Calculated properties

compound, symmetry, functional, result
FeMgPt2, "P4/mmm, no. 123", r²SCAN, D(EF) with spin-orbit interaction 0.25 per eV per atom; atomisation energy per atom including spin-orbit effects 4.72 eV/atom
Pt3Rh3Ti2, "Pmmm, no. 47", r²SCAN, D(EF) with spin-orbit interaction 0.56 per eV per atom; atomisation energy per atom including spin-orbit effects 5.92 eV/atom
La2SrTe3, "Immm, no. 71", r2SCAN+rVV10, D(EF) with spin-orbit interaction 0.50 per eV per atom
N6TaZr5, "C2/m, no. 12", r²SCAN, D(EF) with spin-orbit interaction 0.35 per eV per atom; atomisation energy per atom including spin-orbit effects 7.13 eV/atom
Au2MgPd5, "I4/mmm, no. 139", r²SCAN, D(EF) with spin-orbit interaction 0.54 per eV per atom
CLa3Te, "P21/m, no. 11", r2SCAN+rVV10, D(EF) with spin-orbit interaction 0.52 per eV per atom
Co2Ga2Ir2MnTi, "P-4m2, no. 115", r²SCAN, D(EF) with spin-orbit interaction 0.22 per eV per atom
Er5NiPb3, "P63/mcm, no. 193", r²SCAN, D(EF) with spin-orbit interaction 0.73 per eV per atom
HoLaPdTe3, "P21/m, no. 11", r2SCAN+rVV10, D(EF) with spin-orbit interaction 0.04 per eV per atom
Mg4Pd4Pt5, "I4/m, no. 87", r²SCAN, D(EF) with spin-orbit interaction 0.51 per eV per atom
Al2NiPt, "P4/mmm, no. 123", r²SCAN, D(EF) with spin-orbit interaction 0.41 per eV per atom; atomisation energy per atom including spin-orbit effects 5.03 eV/atom
BaPd2Sn, "P63/mmc, no. 194", r²SCAN, D(EF) with spin-orbit interaction 0.57 per eV per atom
Sc4SbTeSe2, P2/m, r²SCAN, D(EF) with spin-orbit interaction 0.53 per eV per atom
Ge3HfLa2Rh4, "P-4m2, no. 115", r²SCAN, D(EF) with spin-orbit interaction 0.44 per eV per atom
Ir5Ti6W, "Cmmm, no. 65", r²SCAN, D(EF) with spin-orbit interaction 0.64 per eV per atom; atomisation energy per atom including spin-orbit effects 6.44 eV/atom
Th2Cu, I4/mcm, r²SCAN, D(EF) with spin-orbit interaction 1.10 per eV per atom